r2SCAN run on low quartz (silicon dioxide), defect pair of gallium on the silicon site and gallium on the silicon site (Ga(Si)–Ga(Si)), in its lowest form at each charge (remark: not checked against measurements) finished: minimum principal component of the elastic dipole tensor for q = 0 (positive = expansive) = -9.4 eV, second-largest principal component of the elastic dipole tensor for charge state 0 (positive if the defect expands the lattice) = 9.8 eV, largest eigenvalue of the defect force-dipole tensor at charge 0 (positive when the defect expands the lattice) = 13.0 eV
ωB97M-V//ωB97X-D3(BJ) run on gas-phase dissociation Ti(MeCp)H3⁺ (rearranged) → TiH3 + MeCp⁺ (remark: not checked against measurements; unsure, as CCSD(T) disagrees; a ground state's spin is unsure) finished: dissociation energy at 0 K = 4.20 eV
PBEsol run on a single Pd adatom on diamond(111), with one H on each top C atom (remark: the same calculation in r2SCAN+rVV10 missed its lab check on barriers) finished: surface migration energy by the hopping mechanism, easiest direction = 0.063 eV
r2SCAN run on In_Mo in a-Mo2C, mean over sites (remark: not checked against measurements; a learned potential made the glass; only 2 sites gave a value; sites were chosen for an easy hop of the host's atom) finished: energy barrier for hopping into an adjacent Mo vacancy = 0.40 eV, vacancy-mechanism activation energy referenced to Mo self-diffusion, ΔEm − Eb with Eb positive for attraction = -1.26 eV
binary-encounter-Bethe (BEB) theory on G0W0 levels//ωB97X-D3(BJ) run on gaseous Zr(OMe), name: methoxozirconium (remark: not checked against measurements) finished: total electron impact ionisation cross-section at 8 eV = 1.65 Å², total electron impact ionisation cross-section at 10 eV = 3.20 Å², total electron impact ionisation cross-section at 12 eV = 4.43 Å², total electron impact ionisation cross-section at 15 eV = 6.05 Å², total electron impact ionisation cross-section at 20 eV = 8.19 Å², total electron impact ionisation cross-section at 30 eV = 10.6 Å²
r2SCAN with a full core hole run on amorphous In-Ga-O with In:Ga = 1:5, O atom (neighbours Ga at 1.89 Å (which has 4 O), Ga at 1.92 Å (4 O), In at 2.25 Å (5 O), In at 2.53 Å (5 O); 2.51 Å from the defect) at an O vacancy (charge +2; the missing O was bonded to 1 In and 3 Ga; nearest metals In at 2.0 Å, Ga at 2.2 Å, Ga at 2.4 Å, Ga at 2.8 Å and Ga at 3.3 Å) (remark: such values missed their lab check; a learned potential made the glass; includes a lasting rearrangement of the glass) finished: ΔE_onset (O K-edge XAS, relative to the same atom without the defect) = 0.17 eV, O K-edge XAS centroid shift vs. the same atom in the defect-free structure = -0.30 eV
r2SCAN run on m-zirconium oxide, lanthanum on the zirconium site (La(Zr)), net spin 2 μB at charge +1 and 1 μB at charge 0 (remark: the same atoms are lower as another defect; one charge would lose its carrier to a band; such energies were too low in their lab check) finished: vertical luminescence energy for conduction-band electron capture, initial defect charge +1 = 3.32 eV
LAK on r2SCAN geometries run on amorphous In-Ga-Zn oxide (In:Ga:Zn = 1:1:4), O atom (bonded to 4 Zn; 2.99 Å from the defect) at interstitial H (charge -1; as a hydroxyl; nearest metals Zn at 2.3 Å, Zn at 2.5 Å, Zn at 2.5 Å, Zn at 2.6 Å and Zn at 2.9 Å) (remark: such values missed their lab check; a learned potential made the glass; metals trap two of the electrons, and in HSE06 such forms are almost never as stable as charge +1; includes a lasting rearrangement of the glass) finished: ¹⁷O quadrupole coupling C_Q (eQV_zz/h) = -1.18 MHz
r2SCAN+rVV10 run on 5-atom zinc cluster on oxygen-covered Ru(0001) (1/4 monolayer, hcp hollows, 2×2), lowest form found, unreacted with the surface (remark: this method missed its lab check; a larger cell may hold a lower, longer shape; rests on an intact structure that is metastable against reacting with the surface; the slab's magnetism may be an artefact) finished: cluster binding energy per atom vs. separated adatoms on the surface (positive = bound) = 0.25 eV, single-atom removal energy, referenced to an isolated adatom on the surface = 0.36 eV, excess energy per atom relative to the bulk metal = -0.05 eV, Eb = (E_slab + n E_atom − E_cluster/slab)/n = 1.74 eV, splitting energy into 3-atom + 2-atom adsorbed clusters = 0.43 eV
rev-vdW-DF2 on r2SCAN+rVV10 geometries run on amorphous In2O3, one He atom, at one cell's lowest site, centred 2.16 Å from the nearest atom of the undisturbed glass, closest contact He to O 2.27 Å (remark: not checked against measurements; a learned potential made the glass) finished: insertion energy (from the gas phase, negative when bound) = 0.51 eV
HSE06 run on 3C-gallium(III) phosphide, defect pair of sulfur on the phosphorus site and oxygen on the phosphorus site (S(P)–O(P)), charge +1, spin 1/2, about Cs symmetry, nucleus: Ga with 4 P at 2.35 to 2.36 Å, 3.93 Å from the atom with the most spin, mean of 2 alike (remark: this charge is never the stable one; the isotropic part lacks core polarization) finished: smallest-magnitude principal value of the ⁶⁹Ga hyperfine tensor = 75.9 MHz, ⁶⁹Ga principal hyperfine coupling constant (second largest in magnitude) = 77.7 MHz, gallium-69 hyperfine parameter along the principal axis of strongest coupling = 93.4 MHz
ωB97M-V/SMD//B3LYP-D4 run on OH⁻-mediated Si–N bond breaking in the Si(OH)3-NHSiH3 cluster model of silicon nitride in water, 4 further explicit waters, etchant at 1 mol/L, associative path (remark: this method missed its lab check; in ωB97M-V/SMD it lies below a neighboring minimum, so is no barrier from that side) finished: Gibbs free energy of TS3 (Si-N bond cleavage and H transfer) relative to the separated reactants at 25 °C = 25.7 kJ/mol
rev-vdW-DF2//r2SCAN+rVV10 run on W(110) + 3.5 N/nm² (adsorbed on the bare surface), reaction N(g) → N(surface), 0.85 nm² cell (remark: r2SCAN+rVV10 missed its lab check) finished: cumulative average reaction energy up to this coverage, starting from zero = -7.23 eV
BEEF-vdW on rev-vdW-DF2 geometries run on clean titanium (0001) surface, ordered monolayer of the carboxylic acid C13H26O2 (R-COOH → RCOO* + ½ H2, R = dodecyl), 4.49 molecules per nm², 1 per cell (remark: not checked against measurements; r2SCAN+rVV10's magnetism here may be an artefact; a carboxylate has bent over, and binds through its carbon too; without spin, though the layer may be magnetic) finished: energy of reaction per attached molecule starting from the unfunctionalised substrate and the gas (negative if downhill) = -5.03 eV
PBEsol with a finer k-mesh on r2SCAN+rVV10 geometries run on wurtzite Al0.75Y0.25N(0001) sandwiched between short-circuited B-terminated ZrB2(0001) electrodes, 8 cation planes thick, ordered alloy with zigzag chains of the rarer cation, AlB2-type ZrB2 strained to fit the film, abrupt single-domain model (remark: the same calculation in HSE06 missed its lab check; the electrode is strained by up to 5.6%) finished: electron injection barrier at the electrode from which the polarization points away = 0.73 eV, Schottky barrier for electrons ΦBn (P toward the contact) = 1.69 eV, EF − EV at the interface that the polarisation points away from = 1.99 eV, Schottky barrier for holes ΦBp (P toward the contact) = 1.03 eV
r2SCAN with HSE06 band edges run on Pb2ZrTiO6 [R3m], Pt on Zr's site, with the pure elements as reservoirs (remark: not checked against measurements) finished: formation energy ΔEf with the Fermi level at the center of the bandgap = 9.35 eV, equilibrium charge state for a mid-gap Fermi level = 0.00 e
LC-ωPBE-D3(BJ)/SMD//B3LYP-D4 run on aqueous cleavage of the Ga-O bond of Ga(OH)2(H2O)-OSn(OH)3 (a cluster model of an oxide of In, Ga, Zn or Sn, such as IGZO or ITO) by HF2⁻, 3 further explicit waters, etchant at 1 mol/L, a path on which the metal first binds the new group (remark: this method missed its lab check; includes the metal's uptake of water; the metal may hold too few waters; forms with a further bridge, which can be much lower, were left out) finished: G(first intermediate) − G(separated reactants) at 25 °C (intermediate with the bond intact and a new non-water group on the metal) = -74.4 kJ/mol, G(TS2) − G(separated reactants) for the Ga–F bond-forming and H-transfer step at 25 °C = -72.4 kJ/mol, free energy of intermediate 2, with the bond unbroken and a new non-aqua ligand on the metal centre, relative to the isolated reactants at 25 °C = -97.3 kJ/mol, TS3 free energy vs. free reactants (Ga-O bond rupture, 25 °C) = -62.8 kJ/mol
HSE06-D3(BJ) on r2SCAN+rVV10 geometries run on bilayer of SnSSe (S-Sn-Se from the bottom) on SnSSe (Se-Sn-S from the bottom) in AcB AcB stacking, sites lettered from the bottom, anions in capitals (remark: not checked against measurements; sensitive to the layer spacing, which this method didn't relax) finished: stacking energy relative to AcB CbA = -22.43 meV per unit cell
harmonic transition-state theory on r2SCAN+rVV10//rev-vdW-DF2 run on HfBr4(a) → HfBr3(a) + Br(a) on HfN(100)-Hf/N (remark: the same calculation in rev-vdW-DF2 missed its lab check on barriers) finished: log₁₀ of the forward rate constant kf (s⁻¹) at 200 °C = 3.2, log₁₀ of the forward rate constant kf (s⁻¹) at 300 °C = 4.9, log₁₀ of the forward rate constant kf (s⁻¹) at 400 °C = 6.1, log10 of the site-normalized backward rate constant in s⁻¹ at unit coverages, 300 °C = 8.5, log10 of the reaction probability per incident gas molecule at 300 °C = 0.0
r2SCAN+rVV10 run on (11-20) face of AlN, otherwise bare, reaction H2O(g) + H* → OH* + H2(g) (exchange with a surface group; the molecule's H atom bonds to the surface group's H atom, and the rest of the molecule stays on the surface) at a surface Al atom, 1.07 nm² cell (remark: not checked against measurements; a lower path may exist; the saddle may be that of another motion) finished: barrier height ΔE‡ referenced to the adsorbed reactant state = 1.40 eV, ΔETS (vs. separated reactants) = -0.75 eV, transition-state energy relative to the adsorbed products = 0.20 eV, overall Ea (max. rise from any state to a later state, incl. desorption) = 1.48 eV
LDA + Kubo-Greenwood on PBEsol geometries run on iridium (Ir) [#225], Mg randomly substituted for Ir, 12.0 per 100 lattice sites, atoms at rest, averaged over directions (remark: spin-orbit coupling, which is left out, would probably raise it) finished: residual resistivity ρ0 = 52.6 μΩ·cm, residual resistivity per unit defect concentration = 4.4 μΩ cm per % of sites
RPBE//r2SCAN+rVV10 run on InF3(01-12), ligand transfer F* + SnCl4 → Cl* + SnFCl3, which hands Cl to a top In atom (originally bonded to 6 F), 1.17 nm² cell (remark: not checked against measurements) finished: energy of the most stable bound state found, relative to the separated reactants = 0.12 eV, reaction energy from the deepest bound state found to the separated products = -0.03 eV
ωB97M-V/C-PCM//B3LYP-D4 run on the aqueous oxidation of the Cd-Se bond of Cd(OH)(H2O)2-SeH (a cluster model of CdSe) by Br2, 3 further explicit waters, etchant at 1 mol/L, multistep oxidation (remark: this method missed its lab check; no saddle was found, so a constrained structure stands in for it; in ωB97M-V/SMD it lies below a neighboring minimum, so is no barrier from that side; includes the metal's uptake of water; the metal may hold too few waters) finished: ΔG_TS2 (Br-Br breaking, T = 25 °C, relative to the free reactants) = -61.0 kJ/mol
harmonic transition-state theory on rev-vdW-DF2 run on the reaction NH3* → NH2* + H* on Rh(111) precovered with 1.3 hfac per nm², 1.57 nm² cell, hfac: hexafluoroacetylacetonate (remark: this method missed its lab check on clean surfaces' barriers) finished: log₁₀ of the forward rate constant kf (s⁻¹) at 200 °C = -3.7, log₁₀ of the forward rate constant kf (s⁻¹) at 300 °C = -0.7, log₁₀ of the forward rate constant kf (s⁻¹) at 400 °C = 1.3, log10 of the site-normalized backward rate constant in s⁻¹ at unit coverages, 300 °C = 2.2